Q: What does harmonic transition-state theory on r²SCAN+rVV10//rev-vdW-DF2 give for the reaction CH3CH2OH* → CH2CH2OH* + H* on Mo(110) precovered with 10.7 CO per nm² (1.12 nm² cell) (remark: the same calculation in rev-vdW-DF2 missed its lab check on clean surfaces' barriers; the barrier may be too high, as the path starts above the reactants' lowest state)?
A: The log10 of the forward rate constant in s⁻¹ at 200 °C is 2.5, the log10 of the forward rate constant in s⁻¹ at 300 °C is 4.2, the log10 of the forward rate constant in s⁻¹ at 400 °C is 5.4, the log10(k_rev/s⁻¹) at 300 °C, per site at unit coverages is 4.2 and the log10 of the reactive uptake coefficient at 300 °C, excluding site blocking by the layer is -8.2.

Task: estimate the r²SCAN ΔSCF on r²SCAN+rVV10 geometries result for a surface Al atom (bonded to 3 N and F; 1.8 Å below the adsorbate-free surface's top heavy atom; one of 2 alike) beside intact adsorbed H2S on (0001)-oriented AlN with three-quarters of a monolayer of fluorine atoms, referenced to the topmost aluminum layer (surface concentration Γ = 1.00 nm⁻²) (remark: its lab check passed, but had no case like this; the slab has an unscreened polarization field; a bond of the surface opens).
Answer: final-state relaxation term in BE(Al 2p3/2) − BE(substrate Al 2p3/2) 0.29 eV

Task: estimate the LAK on r²SCAN geometries result for a Ga atom (bonded to 4 O at 1.80 to 1.88 Å) in indium gallium oxide (amorphous, 3 In per 1 Ga) (pristine, quenched model 7) (remark: such values missed their lab check; a learned potential made the glass).
Answer: ⁷¹Ga quadrupolar coupling constant C_Q 17.9 MHz

Q: What does r²SCAN+rVV10 give for CH3 adsorbed on Si(111), with one H on each top Si atom (coverage 0.87 per nm², reacted: CH4 (with H from the surface, unbound)) (remark: not checked against measurements; other products may be lower)?
A: The reactive chemisorption energy, gas-phase reference (negative = exothermic) is -1.28 eV.